Simulation summary

HSE06 hybrid DFT run on monoclinic barium silver indium phosphide (BaAgInP2) [C2/m, No. 12] finished: closest atom–atom distance = 2.524 Å
HSE06 hybrid DFT run on monoclinic VRb2F2Cl4 [C2/m, No. 12] finished: closest atom–atom distance = 1.767 Å
r2SCAN meta-GGA run on monoclinic Hf-Nb-Mo compound HfNb2Mo8 [C2/m, No. 12] finished: closest atom–atom distance = 2.711 Å
r2SCAN meta-GGA run on monoclinic scandium manganese gallium carbide (Sc2Mn2Ga2C) [C2/m, No. 12] finished: closest atom–atom distance = 1.825 Å
r2SCAN meta-GGA run on Pd2NiTe6 [C2/m] finished: closest atom–atom distance = 2.555 Å
DFT (PBEsol) run on TiNiAl6 [C2/m] finished: closest atom–atom distance = 2.556 Å
r2SCAN meta-GGA run on monoclinic Y5TeSe5 [C2/m, No. 12] finished: closest atom–atom distance = 2.823 Å
r2SCAN meta-GGA run on monoclinic gold oxide (Au3O4) [P2_1/c, No. 14] finished: closest atom–atom distance = 2.023 Å